{"compound": "LaScO3 perovskite", "system": "(110)-oriented film under -2% biaxial strain, Pnma phase, pseudocubic axes with a ≤ b", "method": "DFT (LDA)", "remark": "not checked against measurements", "lattice parameter a [angstrom]": 4.004, "b-axis length [angstrom]": 4.004, "c [angstrom]": 3.913, "V per formula unit [Å3]": 62.68, "mean interoctahedral B–X–B bond angle [°]": 148.3, "largest cell-angle deviation Δθ_max from 90° [°]": 2.6}
{"compound": "graphene-supported Pt_2 cluster", "system": "lowest in energy among the heaped or upright isomers", "method": "r2SCAN+rVV10", "minimum Pt–Pt distance within the cluster [angstrom]": 2.33, "distance to the nearest surface C atom [angstrom]": 2.26, "net Bader charge of the cluster [e]": -0.07, "net spin magnetization of the cluster by Hirshfeld partitioning [μ_B]": 1.7, "adhesion energy of the cluster to the support, without cluster relaxation energy (positive = attractive) [eV]": 1.31}
{"compound": "bare molybdenum(110) versus amorphous Ta2O5, OH coverage 4.7 nm⁻²", "system": "initial uptake of bis(acetylacetonato)dioxomolybdenum with no inhibitor, under 10 Pa of precursor", "method": "transition-state theory on rev-vdW-DF2//r2SCAN+rVV10 (no better than guessing on published processes)", "remark": "this method missed its lab check on sticking probabilities; first steps on ideal surfaces, not a film's selectivity; one patch of a glass that a learned potential made; the slab has a lower form; this approach missed its lab check on selectivity; uptake on Mo(110) may be too high; uptake on Ta2O5 may be too high", "log10 of the uptake rate ratio of Mo(110) to Ta2O5 at 150 °C": 0.0, "log10 of the uptake rate ratio of Mo(110) to Ta2O5 at 250 °C": 0.0, "log10 of the uptake rate ratio of Mo(110) to Ta2O5 at 350 °C": 0.0}
{"compound": "α-Al2O3", "space_group": "R-3c", "system": "sulfur on the oxygen site", "method": "r2SCAN with HSE06 band edges", "remark": "such peaks were too low in GaN", "vertical emission energy for radiative electron capture by the +1 state [eV]": 4.99}
{"compound": "gas-phase reaction TeH(iPr) → TeH2 + propene", "method": "ωB97M(2)//PBE0-D3(BJ)", "remark": "not checked against measurements", "reaction enthalpy at 298 K [kJ/mol]": 89.0}
{"compound": "dried amorphous SiO2, with strained, exposed Si and 1.4 free OH per nm²", "system": "surface O atom (bonded to 2 Si, and to Hf of the adsorbate; 0.7 Å below the adsorbate-free surface's top heavy atom) beside intact adsorbed Hf(MeCp)2Me(OMe), coverage 0.69 per nm²", "method": "PBEsol ΔSCF on r2SCAN+rVV10 geometries", "remark": "its lab check passed, but had no case like this; one small patch, and a learned potential made the glass; the surface is metastable, as it has a lower form", "binding energy Eb of the oxygen 1s level with respect to the vacuum level of the surface without adsorbates (calibrated to one measured line) [eV]": 536.98, "O 1s relative binding energy (substrate line set to zero) [eV]": -1.19}
{"compound": "CH3NC(CH3)NC* → CH3CNCH3* + CN* on Al/Rh-terminated RhAl(110)", "method": "rev-vdW-DF2", "remark": "this method missed its lab check", "barrier height from the adsorbed reactant to the transition state [eV]": 0.78}
{"compound": "the product complex of the gas-phase ligand exchange VOCl3 + BH3 → VH(O)Cl2 + BH2Cl", "system": "singlet", "method": "r2SCAN-D4//ωB97X-D3(BJ)", "remark": "not checked against measurements", "enthalpy relative to the separated reactants at 298 K [kJ/mol]": -66.1}
{"compound": "*HCOOH → *HCOO + *H on Mo(110) predosed with fluorine to 7.1 atoms nm⁻²", "system": "slab area 1.12 × 10⁻¹⁴ cm² per cell", "method": "harmonic transition-state theory on RPBE//rev-vdW-DF2", "remark": "the layer rearranges into a higher form than its reference, and a lower one may exist; any barrier to entering the layer is left out; further bonds break past the saddle", "common logarithm of the reaction probability per surface collision from the gas phase at 300 °C, layer blocking not included": -10.6}
{"compound": "SiH2(NEt2)2 adsorbed on Si(100)-(2×1), with one H on each dimer atom", "system": "non-dissociative adsorption, θ = 0.42 nm⁻²", "method": "HSE06-D3//r2SCAN+rVV10", "remark": "not checked against measurements", "binding energy to the surface (negative if bound) [eV]": -0.76}
{"compound": "gaseous GaMe2Ph⁻", "system": "doublet, anion of: dimethyl(phenyl)gallium", "method": "ωB97X-D3(BJ)", "q_Hirshfeld(Ga) [e]": 0.10, "stockholder (Hirshfeld) charge on each methyl ligand [e]": -0.32, "Hirshfeld charge on the phenyl ligand [e]": -0.45, "Hirshfeld spin density on Ga": 0.70, "sum of Hirshfeld atomic spin populations within each CH3 ligand": 0.09, "Hirshfeld spin population on the phenyl ligand": 0.13}
{"compound": "otherwise Cl-covered Ge(001)-2×1", "system": "reaction BH3(g) → BH2* + H* (dissociative adsorption) at the two atoms of one dimer (bare Ge and bare Ge), 2.56 nm² cell", "method": "r2SCAN+rVV10", "remark": "other bonds change too", "difference in zero-point energy between the product and the separated reactants (product minus reactants) [eV]": 0.07}